First-principles data

With r2SCAN+D3(BJ), we obtain for ZnC4H4S4 (C2) a mean electronic relative permittivity of 3.528 and a long-wavelength refractive index (mean over directions) of 1.878.
Calculations on AlGa2P2Sb (Cm) (+2% biaxial strain in the (100) plane, other dimensions held) with LDA yield a calculated band gap of 0.73 eV.
Calculations on MgScPt (I4mm) with optPBE-vdW yield an elastic Debye temperature of 264.0 K.
With r2SCAN+D3(BJ), we obtain for Y2In2Se5S (Cm) (-4.5% uniaxial strain along [001]) a lattice constant a of 20.21 Å, a lattice constant b of 4.206 Å, a lattice constant c of 6.806 Å, a density of 5.007 g/cm³, a mean distance to the nearest neighbour of 2.619 Å and a shortest distance from Se to its first shell of neighbours of 2.530 Å.
With HISS, we obtain for GaSnSe (C2/m) a density of states within about 0.4 eV of the Fermi level of 0.182 states/eV per atom.
Calculations on CoO (R3m) with LDA yield a calculated band gap of 0.00 eV.
Calculations on MgZn4Se5 (I-4m2) with LDA yield an energy of formation of -0.77 eV per atom.
Calculations on cesium hexafluorotantalate (Fm-3m) with PBEsol yield a calculated band gap of 6.55 eV.